First-principles data

When YZrGa (space group I4/mmm) is calculated with r2SCAN meta-GGA, the B0 is 78 GPa. We ran r2SCAN meta-GGA on PdAu (space group #166) and found that its B0 is 170 GPa. When B2 YAl is calculated with r2SCAN meta-GGA, the B0 is 66 GPa. When Ba4Nb4O11 (space group P4/mmm) is calculated with r2SCAN meta-GGA, the B0 is 162 GPa.